Ag3Cu3Sn2 (space group Pmm2) | LDA | formation energy per atom: 0.0 eV/atom
In₂GaSb₃ (space group Imm2) | r²SCAN (remark: doubtful: it includes the strain energy of another functional's geometry) | formation energy per atom: -0.2 eV/atom
TaCu₅ (space group P6₃22) | rSCAN (remark: doubtful: it includes the strain energy of another functional's geometry) | formation energy per atom: 0.2 eV/atom
EuPtAlGe₂ (space group Imm2) | GGA-PBEsol | formation energy per atom: -0.8 eV/atom
Zr₄Nb₂C₃N₃ (space group P3̄m1), P3̄m1 ordering, 17% unlike pairs | TPSS (remark: doubtful: it includes the strain energy of another functional's geometry) | formation energy per atom: -1.2 eV/atom
Zr₂FePt₃ (space group R3̄m) | GGA-PBEsol (remark: doubtful) | formation energy per atom: -0.7 eV/atom
InGa₃Al₂P₆ (space group P3m1) | revPBE+D3(BJ) | formation energy per atom: -0.4 eV/atom
AgCu₃Ru₂S₆ (space group C2/m) | AM05 (remark: doubtful: it includes the strain energy of another functional's geometry) | formation energy per atom: 0.0 eV/atom
TaWS₄ (space group P3̄m1) | LDA (remark: doubtful: it includes the strain energy of another functional's geometry) | formation energy per atom: -1.3 eV/atom
CdZn₄S₅ (space group I4̄m2) | r²SCAN (remark: doubtful: it includes the strain energy of another functional's geometry) | formation energy per atom: -0.9 eV/atom
In₃GaAlSb₅ (space group R3m) | LDA | formation energy per atom: -0.1 eV/atom
Pb2Si3C3Sn2 (space group P3m1) | r²SCAN (remark: doubtful: it includes the strain energy of another functional's geometry) | formation energy per atom: 0.4 eV/atom
Ta₅HfN₆ (space group P6̄2m) | optB86b-vdW (remark: doubtful: it includes the strain energy of another functional's geometry) | formation energy per atom: -1.4 eV/atom
RbYCdN₂ (space group Ima2) | PET-MAD-S 1.6 (machine-learned potential) | formation energy per atom: -0.4 eV/atom
SiIn (space group Fm3̄m) | PW91 (remark: doubtful: it includes the strain energy of another functional's geometry) | formation energy per atom: 0.4 eV/atom
BiVO₄ (space group Cmmm) | MS2 (remark: doubtful: it includes the strain energy of another functional's geometry) | formation energy per atom: -1.8 eV/atom
Ge₃Si₃N₈ (space group C2) | PBE+D3 (remark: doubtful: it includes the strain energy of another functional's geometry) | formation energy per atom: -0.6 eV/atom
TaWCo₃Cu (space group R3m) | GGA-PBEsol (remark: doubtful: it includes the strain energy of another functional's geometry) | formation energy per atom: 0.0 eV/atom
CaZnAsI (space group R3m) | r2SCAN+SOC (remark: doubtful: it includes the strain energy of another functional's geometry) | formation energy per atom: -1.1 eV/atom
VWP2Cl2 (space group P-6m2) | PET-OMat-S (machine-learned potential) (remark: doubtful: it includes the strain energy of another functional's geometry) | formation energy per atom: 0.0 eV/atom
W₂TiVO₈ (space group Cmm2) | GGA-PBEsol | formation energy per atom: -2.4 eV/atom
CaZrRh₆Si₄ (space group P6/mmm) | GGA-PBEsol (remark: doubtful: it includes the strain energy of another functional's geometry) | formation energy per atom: -0.9 eV/atom
Sr₂HfZrO₆ (space group P4/mmm) | r²SCAN (remark: doubtful: it includes the strain energy of another functional's geometry) | formation energy per atom: -3.7 eV/atom
CoIn2MnO6 (space group P21/c) | PBE+U | formation energy per atom: -1.8 eV/atom